Calculated properties

Task: estimate the AMSET (on r2SCAN's bands) result for Ca4Mg3CdAs4I4 (space group P-3m1) (light: 450, lifetime: 1, gap: HSE06, bands: semilocal).
Answer: electron drift mobility in the PV cell 62.9 cm2/V·s and hole mobility in the cell 22.9 cm2/V·s

Task: estimate the AMSET (on r2SCAN's bands) result for Ca2MgZnAs2Cl2 (space group P3m1) (light: 450, lifetime: 1, gap: HSE06, bands: semilocal).
Answer: electron drift mobility in the PV cell 127.4 cm2/V·s and hole mobility in the cell 32.6 cm2/V·s

Task: estimate the AMSET (on r2SCAN's bands) result for TaOI2Br (space group C2/m) (light: lamp, lifetime: 1, gap: G0W0, bands: semilocal).
Answer: electron drift mobility in the PV cell 1.0 cm2/V·s and hole mobility in the cell 8.0 cm2/V·s

Q: What does AMSET (on r2SCAN's bands) give for Ga3As2P (space group Imm2) (light: lamp, lifetime: 1, gap: HSE06, bands: semilocal, shift: 0.1) (remark: with an input set by hand)?
A: The electron drift mobility in the PV cell is 4722.3 cm2/V·s and the hole mobility in the cell is 384.2 cm2/V·s.

Q: What does AMSET (on r2SCAN's bands) give for In3Te4Br (space group C2) (light: sun, lifetime: 1, gap: HSE06, bands: semilocal)?
A: The electron drift mobility in the PV cell is 132.8 cm2/V·s and the hole mobility in the cell is 17.7 cm2/V·s.

Q: What does AMSET (on r2SCAN's bands) give for β-lead(II) oxide (light: 450, lifetime: 1, gap: G0W0, bands: semilocal)?
A: The electron drift mobility in the PV cell is 74.8 cm2/V·s and the hole mobility in the cell is 2.5 cm2/V·s.

Task: estimate the AMSET (on r2SCAN's bands) result for AgMgZnInTe4 (space group I-4) (light: sun, lifetime: 1, gap: HSE06, bands: semilocal).
Answer: electron drift mobility in the PV cell 456.6 cm2/V·s and hole mobility in the cell 57.0 cm2/V·s

Task: estimate the AMSET (on r2SCAN's bands) result for chalcopyrite copper aluminum diselenide (light: 450, lifetime: 1, gap: HSE06, bands: semilocal, shift: 0.34) (remark: with an input set by hand).
Answer: electron drift mobility in the PV cell 850.7 cm2/V·s and hole mobility in the cell 65.8 cm2/V·s